First-principles data

HSE06 on r²SCAN geometries run on amorphous In-Ga oxide (In:Ga = 3:1), In atom (bonded to 6 O; 3.63 Å from the defect) at an O vacancy holding one H (charge +1; as H on metal; the missing O was bonded to 2 In and 2 Ga; nearest metals Ga at 2.0 Å, In at 2.1 Å, Ga at 2.3 Å, In at 2.7 Å and Ga at 3.3 Å) (remark: such values missed their lab check, which had only other elements; a learned potential made the glass) finished: quadrupole coupling C_Q of ¹¹⁵In = -102 MHz
transition-state theory on ωB97M-V//r²SCAN+rVV10 run on a-Si3N4 slab terminated by NH2 (4.3 nm⁻²) and NH (4.3 nm⁻²), reaction N-H* + MoO2Cl2 → N-MoO2Cl* + HCl at a full inhibitor layer of methanesulfonic acid (bound by MeSO3H + NH2* → CH3SO3* + NH3; 3.4 per nm²), 1.16 nm² cell, gas at 10 Pa (remark: not checked against measurements; its edge-sharing tetrahedra may be unusually reactive; one patch of a glass that a learned potential made; the slab has a lower form; with estimated vibrations) finished: log10 of the net rate per site in s⁻¹, ignoring competing reactions (250 °C) = -9.4, log10 of the net rate per site in s⁻¹, ignoring competing reactions (400 °C) = -7.5, log10 of the net rate per site in s⁻¹, ignoring competing reactions (550 °C) = -6.2
HSE06 on r²SCAN geometries run on amorphous InGaZnO4 of low density (5.24 g/cm³), O atom (bonded to 2 In and 2 Zn; 3.67 Å from the defect) at an O vacancy (charge 0; the missing O was bonded to 2 In and 2 Zn; nearest metals In at 1.7 Å, Zn at 1.9 Å, In at 2.1 Å, Zn at 2.1 Å and Ga at 3.4 Å) (remark: such values missed their lab check; a learned potential made the glass; the sign means little, as η is near 1) finished: quadrupole coupling C_Q of ¹⁷O = 2.67 MHz
r²SCAN+rVV10 run on bare W(110), full inhibitor layer of pinacolborane (bound by HBpin → BC6H12O2* + ½ H2), 1.48 nm² cell, 2.7 molecules per nm² (remark: this form may be reached only by further steps) finished: mean length of the B-W bonds to the surface = 2.34 Å, mean length of the O-W bonds to the surface = 2.27 Å, mean length of the C-W bonds to the surface = 2.39 Å, mean Bader charge of a molecule's largest adsorbed fragment = -1.29 e, change in the cell's dipole moment from the uninhibited surface (positive if its positive end points outward) = 2.02 e Å
RPBE-D3//r²SCAN+rVV10 run on Mo(CO)6 on the Ge(100)-(2×1):Cl surface, one Cl on every dimer atom, coverage 0.78 per nm², intact (remark: not checked against measurements) finished: adsorption energy (negative if bound) = -0.30 eV
PW6B95-D3(BJ)//ωB97X-D3(BJ) run on the gas-phase reaction Hf(CH3)2Cp2 + C6H5OH → Hf(OC6H5)(CH3)Cp2 + CH4, second reactant: a molecular model of a phenolic hydroxyl; surface modeled: an oxidised carbon mask, or a resist (remark: not checked against measurements) finished: reaction enthalpy at 298 K = -187.7 kJ/mol
HSE06 on r²SCAN geometries run on molybdenum interstitial in amorphous SiO2, mean over cells' lowest sites (remark: not checked against measurements; a learned potential made the glass) finished: transition level above valence band (+3/+2) = 0.84 eV, transition level above valence band (+2/+1) = 3.25 eV, transition level above valence band (+1/0) = 4.43 eV
HSE06 run on Ge_In-H complex near the a-HfO2/a-In3GaZn2O8 interface, 3.3 Å into the amorphous In3GaZn2O8 from interface 1 (remark: one site in one model) finished: net spin moment (charge state +1) = 1 μB, largest Hirshfeld spin of one atom, on Ge (charge state +1) = 0.38 μB
r²SCAN+rVV10 run on MoO2Cl2/NiSi(010), clean surface, Pnma setting (b shortest), coverage 0.89 per nm², intact (remark: the thin slab distorts; the surface is metastable, as it has a lower form) finished: deformation energy of the surface = 0.66 eV, deformation energy of the adsorbate = 5.98 eV, interaction energy of the deformed adsorbate and surface = -10.61 eV, nonlocal dispersion term of the adsorption energy = -0.60 eV, zero-point energy change on adsorption = 0.03 eV, highest harmonic wavenumber of the adsorbate = 798 cm-1
r²SCAN+rVV10//rev-vdW-DF2 run on adsorbed NO layer on Si-terminated h-MoSi2(10-11), 1.07 nm² cell (remark: not checked against measurements; the surface itself rearranges; at best metastable in rev-vdW-DF2; a structure isn't fully relaxed) finished: mean adsorption energy per adsorbate (negative if bound) (10.3 per nm²) = -1.76 eV
rev-vdW-DF2 run on cyclo[C(CHCH2)CHCHCHCH] surface species on ruthenium (10-11) finished: shortest bond from adsorbate C to surface Ru = 2.12 Å, longest C-C bond length within the adsorbate = 1.48 Å
rev-vdW-DF2 run on Ti(CH3C(CH3)O)* → Ti* + CH3C(CH3)O* over the N/Ti-terminated TiN (100) surface (remark: this method missed its lab check) finished: activation barrier from the adsorbed reactant = 1.78 eV
ωB97M-V without VV10//ωB97X-D3(BJ) run on gaseous Ni(NMe2)2, name: bis(dimethylamido)nickel (remark: a ground state's spin is unsure) finished: dipole moment = 0.00 D
r²SCAN+rVV10 run on bare anatase TiO2(101), 1.55 nm² cell finished: highest occupied level of the slab (relative to vacuum) = -7.83 eV, lowest unoccupied level of the slab (relative to vacuum) = -4.99 eV
one-shot HSE06 on r²SCAN+rVV10 orbitals and geometries run on unsupported 5-cation-layer (111) slab cleaved from ferroelectric o-ZrO2 (Pca21), polar axis c, at +3% biaxial strain, bare (remark: not checked against measurements; includes the effect of the field from its faces' net charge) finished: excess energy per surface area (mean of both faces, relative to the equally strained crystal) = 1.271 J/m², energy relative to the bulk monoclinic (P21/c) phase without strain = 507.2 meV per cation
RPBE//rev-vdW-DF2 run on SiH3CH2CHCH2 adsorbate on NiSi2(111), Si-terminated (remark: the same calculation in rev-vdW-DF2 missed its lab check) finished: adsorption energy (negative if bound) = -0.25 eV, formation energy (against CH4(g), SiH4(g) and H2(g)) = 3.12 eV
ωB97M-V/SMD//B3LYP-D4 run on the aqueous cleavage of the Si-Si bond of SiH2(OH)-Si(SiH3)3 (a cluster model of silicon) by OH⁻, 3 further explicit waters, etchant at 1 mol/L, associative path (remark: this method missed its lab check) finished: gas-phase electronic part of the Gibbs energy barrier at 25 °C = 32.3 kJ/mol, continuum solvation part of the Gibbs energy barrier at 25 °C = 19.7 kJ/mol, zero-point part of the Gibbs energy barrier at 25 °C = -2.2 kJ/mol, thermal enthalpy part of the Gibbs energy barrier at 25 °C = -5.7 kJ/mol, entropic (-TΔS) part of the Gibbs energy barrier at 25 °C = 15.1 kJ/mol
rev-vdW-DF2 run on CH3C(O)CHCCH on Al/Ir-terminated IrAl(110) finished: shortest bond from adsorbate C to surface Ir = 2.09 Å, shortest bond from adsorbate C to surface Al = 2.27 Å, shortest bond from adsorbate O to surface Al = 1.96 Å, shortest bond from adsorbate O to surface Ir = 2.19 Å, longest C-C bond length within the adsorbate = 1.49 Å, C-O bond length within the adsorbate = 1.37 Å
optB88-vdW//rev-vdW-DF2 run on the reaction SiBr* + H* → HBr* + Si* on Si-terminated C49-TiSi2(021) (axes a < c < b) (remark: not checked against measurements) finished: reaction energy (each species adsorbed separately) = 1.43 eV
r2SCAN run on GaAs (gallium monoarsenide) (F-43m, No. 216), 3-layer microtwin on (111), both faces together finished: expansion normal to the fault = 0.03 Å, step in an electron's potential energy across the fault (going towards the cation face) = -0.002 eV
transition-state theory on r²SCAN+rVV10 run on 2×2 Ga adatom structure of clean GaN(000-1), reaction NH3(g) → NH2* + H* (dissociative adsorption; NH2 goes to the Ga adatom and H to the N rest atom) at an adatom and the nearest rest atom (bare Ga and bare N), 1.05 nm² cell (remark: this method missed its lab check on barriers) finished: log10 of the rate constant of crossing the barrier in s⁻¹ (from the adsorbed state, 700 °C) = 11.6, log10 of the rate constant of crossing the barrier in s⁻¹ (from the adsorbed state, 900 °C) = 11.7, log10 of the rate constant of crossing the barrier in s⁻¹ (from the adsorbed state, 1100 °C) = 11.8
r2SCAN run on O vacancy near the HfO2/SiO2/Si0.75Ge0.25(001) interface (Si0.75Ge0.25 strained to Si), 1.2 Å into the amorphous SiO2 from interface 1, the upper (001) face of Si0.75Ge0.25 against SiO2, total charge +1, reaction: among the atoms of Si-H-Si, a step that breaks Si-H and forms O-H (remark: one path at one site in one model; the products have a lower arrangement; not checked against measurements) finished: reaction energy (final less initial state) = 1.65 eV
rev-vdW-DF2 run on substitutional defect P_Se in an unsupported 2H-WSe2 sheet one monolayer thick (remark: not checked against measurements) finished: formation energy when neutral (from black P and solid Se) = 1.40 eV
PBEsol run on polar orthorhombic (Pca21) HfO2 with Ce on 6.25% of the cation sites, (111) film at -3% biaxial strain, one quasi-random Hf30Ce2O64 cell, uniform polarization reversal through the tetragonal structure (remark: not checked against measurements) finished: switching barrier = 41.2 meV per formula unit, energy of the reversed state relative to the start, with the dopants left in place = 11.3 meV per formula unit, spontaneous polarization (half the charge switched along c) = 56.8 μC/cm²
HSE06 run on monoclinic gallium sesquioxide, nearest-neighbor O_i–O_i pair, charge -1, spin 1/2, about Ci symmetry (remark: this charge is never the stable one) finished: net spin on all the Ga atoms = -0.01 electrons, net spin on all the O atoms = 1.01 electrons
rev-vdW-DF2//r²SCAN+rVV10 run on OH-terminated amorphous SiO2 (4.1 OH nm⁻²), reaction O-H* + MoCp2H2 → O-MoH(C5H5)2* + H2 (MoCp2H2 = bis(cyclopentadienyl)dihydridomolybdenum), 1.45 nm² cell (remark: r2SCAN+rVV10 missed its lab check on barriers; a higher saddle may lie on the way; one patch of a glass that a learned potential made; the adsorbed and transition states count from slightly different forms of the surface; the reference surface relaxed to a lower form; the slab has a lower form; the surface rearranged as it relaxed) finished: activation barrier (from the adsorbed state) = 1.37 eV
HSE06 on r²SCAN+rVV10 geometries run on zincblende AlN with 41.7% Cr cation substitution, stress-free, one quasi-random Al28Cr20N48 cell (remark: this method missed its lab check; an electronic state is unsure; a structure has almost no gap, so the k-mesh may be too coarse) finished: theoretical band gap (counting any defect levels) = 0.0 eV
r2SCAN run on Cu (copper) (Fm-3m, No. 225), brittle cleavage on a (111) plane containing an interstitial hydrogen layer, 18.09 H per nm² or 1 per primitive cell of the plane, neutral cell, cut between atomic planes 2.06 Å apart, with H on the relaxed surface after cleaving finished: work function (of the face with H) = 4.9 eV
r²SCAN + T-matrix and Boltzmann transport run on Si (elemental silicon), F_Si center, neutral, 1 unpaired electron, F relaxed off the site, like an interstitial beside a vacancy (remark: this method missed its lab check; leaves out scattering by the defect's spin or reorientation; rough, as its spin state depends on the k-points; rough, as an atom is too loosely held to be harmonic) finished: threshold defect concentration (lowering the lattice thermal conductivity at 300 K by 10%) = 1.5e+18 cm⁻³, threshold defect concentration (lowering the lattice thermal conductivity at 300 K by 50%) = 2.8e+19 cm⁻³
HSE06 run on substitutional Cl_O in the TaN(001)-electrode/a-HfO2/TaN(001)-electrode stack, 2.0 Å from the electrode's outer plane at interface 1, at a site bonded to 3 Hf + 1 Ta, 8.0×10¹³ per cm² (remark: one site in one model; not checked against measurements) finished: formation energy at the electrode's Fermi level (against Cl2 molecules and O2 molecules) = 4.31 eV
CCSD(T)//ωB97X-D3(BJ) run on gaseous EtCOOH, name: propionic acid finished: vertical ionization energy = 10.79 eV, adiabatic ionization energy = 10.41 eV
r²SCAN+rVV10//rev-vdW-DF2 run on IrP2 (iridium diphosphide) (P2_1/c, No. 14) (remark: not checked against measurements) finished: harmonic free energy of formation at 200 °C (from solid Ir and black phosphorus) = -0.789 eV/atom, harmonic free energy of formation at 300 °C (from solid Ir and black phosphorus) = -0.782 eV/atom, harmonic free energy of formation at 400 °C (from solid Ir and black phosphorus) = -0.774 eV/atom